{"formula": "S7 Te1 W4", "sg": "#156", "case": "+1.5% strain applied along the [112̄0] axis", "xc": "PBE+D3(BJ)", "avg. transverse strain εT [%]": -0.255}
{"formula": "rutile vanadium dioxide", "sg": "#136", "case": "-2.4% strain applied along the [001] axis", "xc": "DFT-PBE", "avg. transverse strain εT [%]": 0.720}
{"formula": "Ge1 Si9", "sg": "#160", "case": "+1.6% strain applied along the [0001] axis", "xc": "DFT-PBEsol", "avg. transverse strain εT [%]": -0.281}
{"formula": "hexagonal argentous oxide", "sg": "#164", "case": "+2% strain applied along the [112̄0] axis", "xc": "DFT-PBE", "avg. transverse strain εT [%]": -0.730}
{"formula": "Ag1 In1", "sg": "#187", "case": "+0.75% strain applied along the [112̄0] axis", "xc": "DFT-PBE", "avg. transverse strain εT [%]": -0.242}
{"formula": "β-silicon nitride", "case": "-1.5% strain applied along the [0001] axis", "xc": "DFT-PBEsol", "avg. transverse strain εT [%]": 0.280}
{"formula": "Te3 Ti2", "sg": "#163", "case": "-0.8% strain applied along the [0001] axis", "xc": "DFT-r2SCAN", "avg. transverse strain εT [%]": 0.221}
{"formula": "Co2 Mn1 Pb2 Ru1", "sg": "#164", "case": "+1.5% strain applied along the [11̄00] axis", "xc": "DFT-PBE", "avg. transverse strain εT [%]": -0.557}
{"formula": "Nb1 O4 Os1", "sg": "#65", "case": "+2% strain applied along the [100] axis", "xc": "DFT-r2SCAN", "avg. transverse strain εT [%]": -0.669}
{"formula": "Pb3 Se1 Sn1 Te3", "sg": "#123", "case": "+1% strain applied along the [110] axis", "xc": "DFT-PBEsol", "avg. transverse strain εT [%]": -0.045}
{"formula": "EuNb2O6", "sg": "P4/mmm", "case": "+1% uniaxial strain along [001]", "xc": "DFT-PBEsol", "avg. transverse strain εT [%]": -0.271}
{"formula": "ZrHfMo4N6", "sg": "P-3m1", "case": "-3% uniaxial strain along [0001]", "xc": "DFT-PBEsol", "avg. transverse strain εT [%]": 0.944}
{"formula": "Cr1 Cu1 Se1 Te1", "sg": "#156", "case": "+1.6% strain applied along the [0001] axis", "xc": "DFT-PBEsol", "remark": "doubtful", "avg. transverse strain εT [%]": -0.593}
{"formula": "Ag1 In2 Sn2", "sg": "#139", "case": "-1% strain applied along the [110] axis", "xc": "DFT-PBEsol", "avg. transverse strain εT [%]": 0.433}
{"formula": "cobalt(II) selenide (CoSe)", "sg": "#194", "case": "+1% strain applied along the [0001] axis", "xc": "DFT-PBEsol", "avg. transverse strain εT [%]": -0.314}
{"formula": "SnSi4C5", "sg": "P3m1", "case": "+1.5% uniaxial strain along [11-20]", "xc": "DFT-PBEsol", "avg. transverse strain εT [%]": -0.249}
{"formula": "C2 Nb1 Ta1", "sg": "#166", "case": "-2.25% strain applied along the [11̄00] axis", "xc": "DFT-PBEsol", "avg. transverse strain εT [%]": 0.580}
{"formula": "Pb2HfZrO6", "sg": "R3m", "case": "+1% uniaxial strain along [11-20]", "xc": "DFT-PBEsol", "avg. transverse strain εT [%]": -0.311}
{"formula": "Na2SrV4O12", "sg": "P4/nbm", "case": "+3% uniaxial strain along [110]", "xc": "DFT-PBEsol", "avg. transverse strain εT [%]": -0.900}
{"formula": "21R-silicon carbide", "sg": "#160", "case": "-2% strain applied along the [11̄00] axis", "xc": "DFT-PBEsol", "avg. transverse strain εT [%]": 0.321}
{"formula": "S1 Se1 Zn2", "sg": "#160", "case": "+2.4% strain applied along the [0001] axis", "xc": "DFT-PBEsol", "avg. transverse strain εT [%]": -0.578}
{"formula": "MgZnSe2", "sg": "P3m1", "case": "+2.25% uniaxial strain along [11-20]", "xc": "DFT-PBE", "avg. transverse strain εT [%]": -0.723}
{"formula": "O3 Sc1 Y1", "sg": "#161", "case": "-0.75% strain applied along the [0001] axis", "xc": "DFT-r2SCAN", "avg. transverse strain εT [%]": 0.159}
{"formula": "copper zinc tin sulfide (Cu₂ZnSnS₄)", "sg": "#82", "case": "-0.8% strain applied along the [001] axis", "xc": "DFT-PBE", "avg. transverse strain εT [%]": 0.303}
{"formula": "Mn1 Ni6 Pt1", "sg": "#123", "case": "-1% strain applied along the [110] axis", "xc": "DFT-PBEsol", "avg. transverse strain εT [%]": 0.288}
{"formula": "In1 O6 Sc1 Zn3", "sg": "#160", "case": "+1% strain applied along the [112̄0] axis", "xc": "DFT-r2SCAN", "avg. transverse strain εT [%]": -0.384}
{"formula": "C2 Si1 Ti1", "sg": "#160", "case": "+0.8% strain applied along the [112̄0] axis", "xc": "DFT-PBEsol", "avg. transverse strain εT [%]": -0.194}
{"formula": "Co1 Ni1 Si4", "sg": "#166", "case": "+3% strain applied along the [0001] axis", "xc": "DFT-PBE", "avg. transverse strain εT [%]": -0.650}
{"formula": "C1 N2 Ta6", "sg": "#149", "case": "+1.2% strain applied along the [0001] axis", "xc": "DFT (LDA)", "avg. transverse strain εT [%]": -0.347}
{"formula": "PbSiGe2", "sg": "P3m1", "case": "-0.75% uniaxial strain along [11-20]", "xc": "DFT-PBEsol", "avg. transverse strain εT [%]": 0.180}
{"formula": "C1 N1 Ti1 V1", "sg": "#123", "case": "+2% strain applied along the [001] axis", "xc": "DFT-PBEsol", "avg. transverse strain εT [%]": -0.363}
{"formula": "Ga5 In2 P7", "sg": "#160", "case": "+3% strain applied along the [11̄00] axis", "xc": "DFT-PBEsol", "avg. transverse strain εT [%]": -0.685}